{"compound": "HfSiO₄ (hafnium silicate)", "space_group": "No. 141", "system": "H interstitial adjacent to La on the Hf site (Hᵢ–La_Hf), charge 0, atom: Si with 4 O at 1.58 to 1.70 Å, 2.2 Å from the defect", "method": "r2SCAN ΔSCF", "remark": "such values missed their lab check; the frozen core may make Si's shifts 10 to 20% too large", "Si 2p binding energy shift with respect to the pristine bulk [eV]": 0.45, "initial-state contribution to the Si 2p core-level shift relative to the perfect crystal [eV]": 0.40, "final-state contribution to the Si 2p core-level shift relative to the perfect crystal [eV]": 0.05}